Task: estimate the r²SCAN result for Ni2TaAl in P63/mmc.
Answer: states at Fermi level with spin-orbit coupling 0.50 per eV per atom and cohesive energy with spin-orbit coupling 5.55 eV/atom

Q: What does r²SCAN give for InCu₃La₂ in Fmmm, #69?
A: The electrons per atom (filled shells, In 5s) is 1.2, the band centre from the Fermi level (filled shells, In 5s) is -5.69 eV, the electrons per atom (filled shells, In 5p) is 2.4 and the band centre from the Fermi level (filled shells, In 5p) is -1.73 eV.

Task: estimate the r2SCAN+rVV10 result for Ni5SnTe2 in I4/mmm.
Answer: formation energy -0.21 eV per atom

Q: What does r²SCAN give for AuFe₄V in F4̄3m, #216?
A: The interband ε2 (0.5 eV) is 22, the interband ε2 (0.75 eV) is 65, the interband ε2 (1 eV) is 64, the interband ε2 (1.25 eV) is 39, the interband ε2 (1.5 eV) is 35 and the interband ε2 (2 eV) is 23.

Task: estimate the r²SCAN result for CuNi₂Ta in Pmmn, #59.
Answer: resistivity times mean free path along worst axis 17.4 ×10⁻¹⁶ Ω m²

Task: estimate the r²SCAN result for BeZnSe₂ in Cm, #8.
Answer: shear modulus 39.3 GPa, Young's modulus 99.6 GPa, Poisson ratio 0.27, density 4.84 g/cm³, hydrostatic bulk modulus 71.2 GPa and universal anisotropy index 0.18

Task: estimate the r²SCAN result for PdCoNiS₄ in Imma, #74.
Answer: volume 15.7 Å³ per atom

Q: What does r²SCAN give for SnAg₃Y₂S₆ in C2/m, #12?
A: The electrons per atom (filled shells, Ag 4d) is 9.8, the band centre from the Fermi level (filled shells, Ag 4d) is -3.62 eV, the electrons per atom (filled shells, Y 4d) is 1.8, the electrons per atom (filled shells, Sn 5s) is 1.6, the band centre from the Fermi level (filled shells, Sn 5s) is -6.25 eV and the electrons per atom (filled shells, Sn 5p) is 1.8.

Q: What does r2SCAN shifted to the HSE06 gap give for gamma-AlBaF₅?
A: The onset of direct absorption at 1 per μm is 9.97 eV, the calculated onset above band gap is 0.17 eV, the onset of direct absorption at 10 per μm is 10.67 eV, the direct absorption at 589 nm is 0.00 per μm and the efficiency of an ideal solar cell 0.5 μm thick by direct absorption is 0.0 %.

Q: What does r²SCAN give for GeO2 in P1?
A: The electron density of states mass is 0.48 m_e, the effective density of conduction states at 300 K is 8.3e+18 per cm³, the distance to the next conduction band is 2.74 eV, the hole mass is 9.1 m_e, the hole density of states mass is 10 m_e and the effective density of valence states at 300 K is 8.5e+20 per cm³.

Task: estimate the r2SCAN+rVV10 result for PtC₄O₂N₂H₁₀Cl₂ in P1̄, #2.
Answer: bulk over shear modulus 2.04, longitudinal sound speed 2.91 km/s, transverse sound speed 1.59 km/s, mean sound speed 1.77 km/s, Debye temperature 242 K and minimum lattice thermal conductivity 0.71 W/(m K)

Q: What does r2SCAN+rVV10 give for Y₈Sb₄AsSe₃ in R3̄m, #166?
A: The interband ε2 (0.5 eV) is 2.9, the interband ε2 (0.75 eV) is 1.6, the interband ε2 (1 eV) is 1.2, the interband ε2 (1.25 eV) is 2.7, the interband ε2 (1.5 eV) is 3.9 and the interband ε2 (2 eV) is 6.2.

Task: estimate the r²SCAN result for GaRhNiHf in F4̄3m, #216.
Answer: bulk modulus 188 GPa

Q: What does HSE give for C₁₄H₁₂CoN₄ in C2/c, #15?
A: The calculated band gap is 3.76 eV.

Task: estimate the r²SCAN result for ThLiRbO₃ in Cmcm, #63.
Answer: calculated least direct gap with spin-orbit coupling 4.32 eV

Task: estimate the r2SCAN+rVV10 result for Ca₆As₂N in P2₁/c, #14.
Answer: electrons per atom (filled shells, As 4s) 1.8, band centre from the Fermi level (filled shells, As 4s) -10.95 eV, electrons per atom (filled shells, As 4p) 4.9, band centre from the Fermi level (filled shells, As 4p) -2.91 eV, electrons per atom (filled shells, N 2p) 4.9 and band centre from the Fermi level (filled shells, N 2p) -2.81 eV